PET-OMat-S+D3(BJ) (machine-learned potential) run on trigonal AlGa5N6 in P31m, trigonal, under biaxial strain of +1.5% in the (0001) plane finished: energy relative to the unstrained cell = 6.504 meV/atom, mean in-plane stress, positive in tension = 5.998 GPa
LDA run on tetragonal HfO4Ti in I-4m2, tetragonal, under biaxial strain of +1.5% in the (110) plane finished: energy relative to the unstrained cell = 3.268 meV/atom, mean in-plane stress, positive in tension = 2.998 GPa
r²SCAN run on orthorhombic Ba2O9SrTi3 in Cmmm, orthorhombic, ε_[100] = +2.4%, uniaxial finished: energy relative to the unstrained cell = 6.225 meV/atom, uniaxial stress, positive in tension = 6.841 GPa
PBEsol run on orthorhombic AgBiO4Zn2 in Pmc2_1, orthorhombic, under biaxial strain of +4.5% in the (001) plane (remark: doubtful) finished: energy relative to the unstrained cell = 26.18 meV/atom
PBE+D3(BJ) run on Sb2Te3, sheet, +3% biaxial strain in its plane finished: energy relative to the unstrained cell = 12.95 meV/atom, mean in-plane stress, positive in tension = 2.128 N/m
PBE+D3 run on tetragonal As3GaIn2 in I-4m2, tetragonal, under biaxial strain of -3% in the (001) plane finished: energy relative to the unstrained cell = 12.94 meV/atom, mean in-plane stress, positive in tension = -2.626 GPa
GFN1-xTB (tight binding) run on Si5Ge2Sn3 in Cm, +3% biaxial strain in the (001) plane, other dimensions held finished: energy relative to the unstrained cell = 20.14 meV/atom, mean in-plane stress, positive in tension = 3.898 GPa
PET-OMat-S (machine-learned potential) run on orthorhombic Ge2N2O in Cmc2_1, orthorhombic, ε_[001] = -1.2%, uniaxial finished: energy relative to the unstrained cell = 1.744 meV/atom, uniaxial stress, positive in tension = -2.873 GPa
MACE-MPA-0 (machine-learned potential) run on monoclinic O4SiSn in C2, monoclinic, ε_[010] = -0.75%, uniaxial finished: energy relative to the unstrained cell = 0.130 meV/atom, uniaxial stress, positive in tension = -0.287 GPa
LDA run on GaSbSe2Te, two-dimensional (2D) nanosheet, biaxially strained in plane by +4.5% finished: energy relative to the unstrained cell = 30.49 meV/atom, mean in-plane stress, positive in tension = 3.683 N/m
CHGNet 0.3.0 (machine-learned potential) run on HfNbS4, two-dimensional (2D) nanosheet, biaxially strained in plane by -1% finished: energy relative to the unstrained cell = 0.970 meV/atom, mean in-plane stress, positive in tension = -0.459 N/m
rev-vdW-DF2 run on orthorhombic As3Ga2In in Imm2, orthorhombic, under biaxial strain of +1% in the (010) plane finished: energy relative to the unstrained cell = 1.714 meV/atom, mean in-plane stress, positive in tension = 1.120 GPa
non-SCC DFTB (tight binding) run on high cristobalite (O2Si), under biaxial strain of +2% in the (110) plane finished: energy relative to the unstrained cell = 10.74 meV/atom, mean in-plane stress, positive in tension = 5.278 GPa
MACE-MPA-0 (machine-learned potential) run on tetragonal AuTe2Tl in I-4m2, tetragonal, -2.25% biaxial (001) strain at constant perpendicular cell length finished: energy relative to the unstrained cell = 5.257 meV/atom, mean in-plane stress, positive in tension = -1.268 GPa
PET-OMAD-S (machine-learned potential) run on tetragonal PdSe in P4_2/m, tetragonal, +3% biaxial (001) strain at constant perpendicular cell length finished: energy relative to the unstrained cell = 22.24 meV/atom, mean in-plane stress, positive in tension = 5.684 GPa
RPBE run on orthorhombic AgAl in Pmmn, orthorhombic, under biaxial strain of -1.2% in the (010) plane (remark: doubtful) finished: energy relative to the unstrained cell = 1.650 meV/atom
PET-MAD-S 1.6 (machine-learned potential) run on trigonal MoNbP3Ta in P3m1, trigonal, +2% biaxial (0001) strain at constant perpendicular cell length finished: energy relative to the unstrained cell = 13.83 meV/atom, mean in-plane stress, positive in tension = 7.024 GPa
GFN1-xTB (tight binding) run on hexagonal close-packed Ti, ε_[0001] = +1.5%, uniaxial finished: energy relative to the unstrained cell = 2.862 meV/atom, uniaxial stress, positive in tension = 2.393 GPa
GFN1-xTB (tight binding) run on tetragonal Pb4SSe3 in P4/mmm, tetragonal, ε_[001] = -3%, uniaxial finished: energy relative to the unstrained cell = 22.48 meV/atom, uniaxial stress, positive in tension = -10.04 GPa
PET-OMAD-S (machine-learned potential) run on In4P3As in R3m, +1% biaxial strain in the (0001) plane finished: energy relative to the unstrained cell = 2.015 meV/atom, mean in-plane stress, positive in tension = 1.247 GPa
rigid-ion Morse (force field) run on monoclinic AlO7ScSi2 in C2, monoclinic, under biaxial strain of +0.75% in the (100) plane finished: energy relative to the unstrained cell = 1.089 meV/atom, mean in-plane stress, positive in tension = 2.166 GPa
CHGNet 0.3.0 (machine-learned potential) run on monoclinic N8Si5Zr in Pm, monoclinic, under biaxial strain of -1.6% in the (100) plane finished: energy relative to the unstrained cell = 3.945 meV/atom, mean in-plane stress, positive in tension = -3.326 GPa
LDA run on monoclinic S2Se2SnZr in Pm, monoclinic, under biaxial strain of +3.6% in the (100) plane finished: energy relative to the unstrained cell = 18.94 meV/atom, mean in-plane stress, positive in tension = 3.591 GPa
r²SCAN+rVV10 run on rhombohedral Pb3S8Si in R-3m, rhombohedral, under biaxial strain of +1.6% in the (0001) plane (remark: doubtful: it includes the strain energy of another functional's geometry) finished: energy relative to the unstrained cell = -0.079 meV/atom
PET-OMat-S (machine-learned potential) run on orthorhombic GaInTe2 in I222, orthorhombic, +2% biaxial (100) strain at constant perpendicular cell length finished: energy relative to the unstrained cell = 3.123 meV/atom, mean in-plane stress, positive in tension = 0.760 GPa
r²SCAN run on orthorhombic N6Sc5Y in Pmmm, orthorhombic, -3% biaxial (001) strain at constant perpendicular cell length finished: energy relative to the unstrained cell = 37.93 meV/atom, mean in-plane stress, positive in tension = -17.53 GPa
PET-OMat-S (machine-learned potential) run on rhombohedral CdFe3Sn in R3m, rhombohedral, under biaxial strain of -0.75% in the (0001) plane finished: energy relative to the unstrained cell = 1.227 meV/atom, mean in-plane stress, positive in tension = -1.645 GPa
LDA run on tetragonal Pb4S3SnTe2 in I4mm, tetragonal, under biaxial strain of -1.5% in the (001) plane finished: energy relative to the unstrained cell = 5.601 meV/atom, mean in-plane stress, positive in tension = -2.123 GPa
PET-OMAD-S (machine-learned potential) run on monoclinic N4Si2Zr in Pm, monoclinic, ε_[100] = +1%, uniaxial finished: energy relative to the unstrained cell = 0.468 meV/atom, uniaxial stress, positive in tension = 1.191 GPa
PBE+D4 run on tetragonal Cu2O2Sr in I4_1/amd, tetragonal, under biaxial strain of -2% in the (110) plane finished: energy relative to the unstrained cell = 5.219 meV/atom, mean in-plane stress, positive in tension = -2.830 GPa
LDA run on monoclinic AlCl4Cu in P2/m, monoclinic, uniaxial strain ∥ [100]: +2.4%, transverse dimensions constant (remark: doubtful: it includes the strain energy of another functional's geometry) finished: energy relative to the unstrained cell = 2.586 meV/atom
PET-OMAD-S (machine-learned potential) run on SSeTi, two-dimensional (2D) nanosheet, biaxially strained in plane by +2.4% finished: energy relative to the unstrained cell = 8.885 meV/atom, mean in-plane stress, positive in tension = 1.718 N/m